formula & system & functional & remark & result \\
\hline
low-cristobalite SiO$_2$(101) with surface fluorine at an areal density of 4.9 nm⁻² & N atom (bonded to H and 2 C, and to Si of the surface) of intact adsorbed HNMe2, coverage 0.61 per nm² & HSE06 ΔSCF on r²SCAN+rVV10 geometries & its lab check passed, but had no case like this & N 1s core-level binding energy (CLBE, from the surface's pre-adsorption vacuum level, aligned to one measured peak) 407.06 eV \\
orthorhombic Hf0.5Zr0.5O2 between TiN(111) electrodes & N atom (bonded to 6 Ti at 2.13 to 2.16 Å; 3.0 Å from the defect's centre; 3.5 Å into the electrode from the electrode's outer plane that the polarization points towards) at an N vacancy (3.5 Å into the electrode from the electrode's outer plane that the polarization points towards) in a stack & PBEsol ΔSCF on r²SCAN geometries & atoms' shifts narrowly missed their lab check; one small model of the interface; the stack's own moments are left out & E$_B$(N 1s) relative to E$_F$, calibrated to one measured peak 397.39 eV; shift in the nitrogen 1s binding energy from its average in the interior of the electrode in the structure without the defect 0.07 eV; N 1s binding energy shift due to initial-state effects, relative to the line averaged over the electrode interior before the defect is introduced 0.05 eV; N 1s BE shift due to core-hole screening, relative to the mean line inside the electrode with the defect absent 0.02 eV \\
β-Si3N4(0001) with 6.0 NH2 and 6.0 NH per nm² & N atom (in C6H19HfN4; bonded to H, N and Hf; accepting an H bond from N) of the adsorbed product of the step N-Hf(NEtMe)3* + N2H4 → N-Hf(NEtMe)2(NHNH2)* + HNEtMe (earlier: Hf(NEtMe)4 binds at N-H and loses NEtMe as HNEtMe), coverage 0.67 per nm² & PBEsol ΔSCF on r²SCAN+rVV10 geometries & its lab check passed, but had no case like this; the product may have lower forms & N 1s core-level binding energy (CLBE, from the surface's pre-adsorption vacuum level, aligned to one measured peak) 402.20 eV; N 1s core-level shift with respect to the substrate line 1.65 eV \\
bare monoclinic HfO2(-111) & N atom (bonded to 2 C and Hf; one of 2 alike) of intact adsorbed Hf(NEtMe)4, coverage 0.76 per nm² & PBEsol ΔSCF on r²SCAN+rVV10 geometries & its lab check passed, but had no case like this & N 1s core-level binding energy (CLBE, from the surface's pre-adsorption vacuum level, aligned to one measured peak) 402.45 eV \\
Ru(0001), with a full layer of H in fcc hollows & N atom (in C6H18N3Sn; bonded to 2 C and Sn; one of 2 alike) of reacted Sn(NMe2)4 (split into C6H18N3Sn (on Ru) and C2H7N (with H from the slab, with no bond to the surface)), coverage 0.99 per nm² & r²SCAN ΔSCF on r²SCAN+rVV10 geometries & its lab check passed, but had no case like this; other products may be lower; a charge-transfer final state, so the main line may lie higher & E$_B$(N 1s) (E$_F$ = 0, calibrated to one experimental line) 397.36 eV \\
bare TiN(100) & N atom (bonded to N and C, and to Ti of the surface) of intact adsorbed benzotriazole, coverage 0.86 per nm² & r²SCAN ΔSCF on r²SCAN+rVV10 geometries & its lab check passed, but had no case like this & E$_B$(N 1s) (E$_F$ = 0, calibrated to one experimental line) 399.27 eV; N 1s core-level shift with respect to the substrate line 2.05 eV; initial-state contribution to the N 1s core-level shift relative to the substrate peak 1.86 eV; relaxation contribution to the N 1s chemical shift with respect to the substrate peak 0.19 eV \\
Si(100)-(2×1) with every dimer capped by one OH and one H, the OH groups aligned on one side of the row & N atom (in C6H19N3Sn; bonded to 2 C and Sn; one of 2 alike) of reacted Sn(NMe2)4 (split into C6H19N3Sn (with H from the slab, on Si) and C2H6N (on Si)), coverage 0.85 per nm² & r²SCAN ΔSCF on r²SCAN+rVV10 geometries & its lab check passed, but had no case like this; other products may be lower & N 1s core-level binding energy (CLBE, from the surface's pre-adsorption vacuum level, aligned to one measured peak) 402.74 eV \\
clean Ir(111) surface & N atom (bonded to 3 Ir of the surface) of adsorbed atomic N, coverage 0.98 per nm² & RPBE ΔSCF on r²SCAN+rVV10 geometries & - & E$_B$(N 1s) (E$_F$ = 0, calibrated to one experimental line) 397.56 eV \\
AlN(0001) slab with a mixed top termination of 75% Al–NH$_2$ and 25% Al–NH$_3$ & surface N atom (bonded to 2 H and N; accepting an H bond from N, donating an H bond to F; 1.1 Å above the adsorbate-free surface's top heavy atom) beside reacted F2 (split into HF (with H from the slab, with no bond to the surface) and F (on Al)), coverage 1.00 per nm² & HSE06 ΔSCF on r²SCAN+rVV10 geometries & its lab check passed, but had no case like this; the slab has an unscreened polarization field; the slab's own field lowers the top's lines by roughly 0.55 eV against the substrate's; other products may be lower & N 1s core-level binding energy (CLBE, from the surface's pre-adsorption vacuum level, aligned to one measured peak) 404.42 eV; N 1s core-level shift with respect to the substrate line 3.66 eV \\
clean Mo(110) surface & N atom (in CH3N; bonded to C, and to 3 Mo of the surface) of the adsorbed product of the step NMe2* → NMe* + CH3* (earlier: NMe2 is adsorbed alone), coverage 0.89 per nm² & RPBE ΔSCF on r²SCAN+rVV10 geometries & its lab check passed, but had no case like this; the product may have lower forms & E$_B$(N 1s) (E$_F$ = 0, calibrated to one experimental line) 397.39 eV \\